{"formula": "Th3Al2", "sg": "P4/mbm", "case": "+3% biaxial strain in the (001) plane", "xc": "r2SCAN meta-GGA", "density of states within about 0.2 eV of the Fermi level [states/eV per atom]": 1.119, "energy relative to the unstrained cell [meV/atom]": 17.60, "mean in-plane stress, positive in tension [GPa]": 3.466}
{"formula": "MoSnS4", "sg": "P-6m2, No. 187", "case": "on the lattice of TiMoS4", "xc": "optB88-vdW", "density of states within about 0.2 eV of the Fermi level [states/eV per atom]": 0.165}